Calculated properties

Crystal	Space group	Functional	Result
SrAg2Ge2	I4/mmm	r2SCAN	plasma frequency 5.42 eV; rms Fermi velocity 9.03 ×10⁵ m/s; resistivity times mean free path 15.5 ×10⁻¹⁶ Ω m²; lowest plasma frequency 4.91 eV; highest plasma frequency 6.34 eV; resistivity times mean free path along best axis 11.7 ×10⁻¹⁶ Ω m²
La6CP2Se3	C2/m, monoclinic	r2SCAN+rVV10	unscreened plasma energy of free electrons 3.31 eV; least unscreened plasma energy over polarisations 3.05 eV; lowest plasmon 1.22 eV; width of clear window above plasmon 0.00 eV; sunlight absorbed by an opaque piece 69 %; daylight through a 10 nm film 65 %
La2AgAu3Ge4	P-4m2, tetragonal	r2SCAN	mean Bader basin volume (La) 22.6 Å³; mean Bader basin volume (Ag) 19.8 Å³; mean Bader basin volume (Au) 24.0 Å³; mean Bader basin volume (Ge) 18.4 Å³
MoCr3	Fm-3m, cubic	r2SCAN	plasma frequency 3.28 eV; rms Fermi velocity 5.01 ×10⁵ m/s; resistivity times mean free path 24.3 ×10⁻¹⁶ Ω m²; spin polarisation of current 12 %
thallium(III) iodate	R-3, rhombohedral	r2SCAN+rVV10	mean electron effective mass 1.50 electron masses
C14H16CuF6N8O6S2	P-1, triclinic	r2SCAN+rVV10	electrons per atom (filled shells, F 2p) 5.1; band centre from the valence band top (filled shells, F 2p) -6.51 eV
BiZr4Te3	Pmmn, orthorhombic	r2SCAN+rVV10	unscreened plasma energy of free electrons 2.37 eV; least unscreened plasma energy over polarisations 1.96 eV; lowest plasmon 17.42 eV; sunlight absorbed by an opaque piece 52 %; daylight through a 10 nm film 27 %; width of hyperbolic range 0.00 eV
BaNi2Sb2	I4/mmm	r2SCAN	electrons per atom (filled shells, Ba 5p) 6.0; band centre from the Fermi level (filled shells, Ba 5p) -13.62 eV; electrons per atom (filled shells, Ni 3d) 9.0; band centre from the Fermi level (filled shells, Ni 3d) -1.74 eV; electrons per atom (filled shells, Sb 5s) 1.7; band centre from the Fermi level (filled shells, Sb 5s) -9.86 eV